First-principles data

Crystal  Case  Method  Remark  F–In internuclear separation for the bond holding it to the surface before the recoil is applied [Å]  pre-recoil Bader charge QB of the F that receives the kick [e]  avg. Bader charge (bonded In neighbors, pre-kick) [e]
reconstructed OH-terminated amorphous InGaZnO4 surface after OH-to-F exchange at 1.7 nm⁻²  recoil ejection of F from the surface, kick along the outward normal to the F atom, which has 1 F-In bond to the surface and lies 0.55 Å below the highest atom, 1.16 nm² cell at 0 K  r2SCAN  a learned potential made the glass  2.02  -0.76  1.99